Calculated properties

Ru6YAs4 (space group P-6m2, No. 187) | hybrid DFT (HSE06) | density of states within about 0.4 eV of the Fermi energy 0.344 states/eV per atom
Cu4PdTa (space group F-43m, No. 216), neutral antisite Pd on the Ta sublattice (Pd_Ta), 24-site supercell | MS0 | density of states within about 0.4 eV of the Fermi energy 0.455 states/eV per atom
Sn8Cu3Au5 (space group P3m1, No. 156) | hybrid DFT (HSE06) | density of states within about 0.4 eV of the Fermi energy 0.293 states/eV per atom
CaRuB (space group P4/nmm), neutral Ru vacancy, 24-atom cell | MVS | density of states within about 0.4 eV of the Fermi energy 0.500 states/eV per atom
Ti4CaO8 (space group R-3m, No. 166) | DFT (PBEsol) | density of states within about 0.4 eV of the Fermi energy 0.523 states/eV per atom
FeV4Ge3 (space group C2/c, No. 15), Os-for-Fe substitution (Os_Fe), 1/4 substitution | DFT (PBEsol) | density of states within about 0.4 eV of the Fermi energy 0.845 states/eV per atom | spin polarization near E_F -0.20 % | total spin magnetic moment of the cell 6.059 μB | maximum site-projected spin moment 1.862 μB
L10 PtNi, Ir-for-Pt substitution (Ir_Pt), 1/16 substitution | DFT (PBEsol) | density of states within about 0.4 eV of the Fermi energy 1.551 states/eV per atom | spin polarization near E_F -24.97 % | maximum site-projected spin moment 0.644 μB
Ca2HfTaN4 (space group P2/m), neutral N interstitial, 32-atom cell | DFT (PBEsol) | density of states within about 0.4 eV of the Fermi energy 0.197 states/eV per atom
Ti2CaO4 (space group Cmcm, No. 63), Te-for-Ti substitution (Te_Ti), 1/12 substitution | OFR2 | density of states within about 0.4 eV of the Fermi energy 0.370 states/eV per atom
Sn2Ag5Au5 (space group C2/m, No. 12), In-for-Sn substitution (In_Sn), 1/6 substitution | hybrid DFT (HSE06) | density of states within about 0.4 eV of the Fermi energy 0.245 states/eV per atom
BiAuPd4Mg2 (space group R-3m, No. 166) | DFT (r2SCAN) | density of states within about 0.4 eV of the Fermi energy 0.372 states/eV per atom
GaNiRu2Sc4 (space group R-3m, No. 166) | DFT (PBEsol) | density of states within about 0.4 eV of the Fermi energy 0.547 states/eV per atom